DFT results

r²SCAN+rVV10 run on Hg0.491Mg0.509S (space group F-43m), random alloy finished: formation energy from the elements = -0.93 eV/atom
r²SCAN run on Hf0.25Zr0.75B2 (space group P6/mmm, No. 191), substitutionally disordered alloy finished: formation energy from the elements = -1.06 eV/atom
r²SCAN run on Sc6RhTe2 (space group P-62m, No. 189) finished: formation energy from the elements = -0.87 eV/atom
r²SCAN run on GaP0.969N0.031 (space group F-43m, No. 216), substitutionally disordered alloy finished: formation energy from the elements = -0.51 eV/atom
r²SCAN run on InTaSe2 (space group P-6m2, No. 187) finished: formation energy from the elements = -0.75 eV/atom
r²SCAN+rVV10 run on BaAuP (space group P63/mmc, No. 194) finished: formation energy from the elements = -1.04 eV/atom
r²SCAN run on CuIn0.125Ga0.875Se2 (space group I-42d), random alloy finished: formation energy from the elements = -0.57 eV/atom
r²SCAN run on Ag2BiSbS4 (space group Imma, No. 74) finished: formation energy from the elements = -0.25 eV/atom
r²SCAN run on In0.1Sc0.9TaO4 (space group P2/c, No. 13), substitutionally disordered alloy finished: formation energy from the elements = -3.40 eV/atom
r²SCAN run on ZrCr5P3 (space group P21/m, No. 11) finished: formation energy from the elements = -0.61 eV/atom
r²SCAN run on Ga1.75Sb0.25O3 (space group C2/m, No. 12), substitutionally disordered alloy (remark: The cell didn't keep the structure that is given, since its atoms moved up to 1.1 Å from their sites, so its values are those of a distorted form) finished: formation energy from the elements = -1.91 eV/atom
r²SCAN run on Ba2Y0.25Tm0.75RuO6 (space group Fm-3m, No. 225), substitutionally disordered alloy finished: formation energy from the elements = -2.79 eV/atom
r²SCAN+rVV10 run on Ti0.733Zr0.267S3 (space group P21/m, No. 11), substitutionally disordered alloy finished: formation energy from the elements = -1.23 eV/atom
r²SCAN run on Ti5SeTe3 (space group I4/m, No. 87), substitutionally disordered alloy finished: formation energy from the elements = -0.87 eV/atom
r²SCAN+rVV10 run on In0.75Ga0.25Se (space group P-6m2, No. 187), substitutionally disordered alloy finished: formation energy from the elements = -0.65 eV/atom
r²SCAN run on antiperovskite SrPt3P finished: formation energy from the elements = -0.94 eV/atom
r²SCAN run on Mn7C3 (space group Pnma, No. 62) finished: formation energy from the elements = 0.01 eV/atom; vs measured: formation enthalpy = -26.5 kcal/mol, or -0.115 eV/atom (298 K)
r²SCAN+U run on BaFe4O7 (space group P63/m) finished: formation energy from the elements = -1.99 eV/atom
r²SCAN run on Ru0.75Ti0.25O2 (space group P42/mnm), random alloy finished: formation energy from the elements = -1.70 eV/atom
r²SCAN run on Ti3Ga0.5Ge0.5C2 (space group P63/mmc), random alloy finished: formation energy from the elements = -0.95 eV/atom
r²SCAN run on Si0.633Tc0.367C (space group F-43m, No. 216), substitutionally disordered alloy finished: formation energy from the elements = 0.21 eV/atom
r²SCAN+rVV10 run on Ga0.733Au0.267Sb (space group F-43m, No. 216), substitutionally disordered alloy (remark: Its Au was calculated without spin, though such an ion may have a moment. In our three tests the state with spin was the lower, so these values may be a wrong state's) finished: formation energy from the elements = -0.07 eV/atom
r²SCAN run on Sc2ZrO (space group P63/mmc, No. 194) finished: formation energy from the elements = -1.58 eV/atom
r²SCAN+rVV10 run on TlAg2RuBr8 (space group P2/m) finished: formation energy from the elements = -0.48 eV/atom
r²SCAN run on β-Fe2O(PO4) (space group I41/amd, No. 141) finished: formation energy from the elements = -2.00 eV/atom
r²SCAN run on Sr0.75Ba0.25Cu2Ga (space group R-3m, No. 166), substitutionally disordered alloy finished: formation energy from the elements = -0.27 eV/atom
r²SCAN+rVV10 run on ZnIn2Se2Te2 (space group I-4, No. 82), substitutionally disordered alloy finished: formation energy from the elements = -0.59 eV/atom
r²SCAN run on Si2.25Fe0.75N4 (space group P63/m), random alloy finished: formation energy from the elements = -0.80 eV/atom
r²SCAN run on Hf3NbC4 (space group R-3m, No. 166) finished: formation energy from the elements = -0.99 eV/atom
r²SCAN run on SrZr0.75Hf0.25O3 (space group Pnma), random alloy finished: formation energy from the elements = -3.61 eV/atom
r²SCAN+rVV10 run on Ca2LaIr (space group Cmcm, No. 63) finished: formation energy from the elements = -0.40 eV/atom
r²SCAN run on BaTa4O6 (space group P4/mmm, No. 123) finished: formation energy from the elements = -2.67 eV/atom